Computed values

| formula | space group | theory | static εr |
|---|---|---|---|
| calcite-type indium(III) borate | R-3c | r2SCANh | 9.2 |
| pyrite-type magnesium ditelluride | - | r2SCAN0 | 11.3 |
| Y2MnFeO6 | P21/c | r2SCAN+U, with HSE06's ε∞ | 20.9 |
| Al3BN4 | Pmn21 | r2SCAN | 9.0 |
| orthorhombic gadolinium disilicate | Pnma | r2SCAN, with HSE06's ε∞ | 10.2 |
| ScSbS3 | Pnma | r2SCAN+rVV10 | 25.6 |
| Sr2Ga2O5 | Pbca | HSE06 | 11.1 |
| triclinic Sr4Hf3TiO12 | P-1 | PBE0 | 73.3 |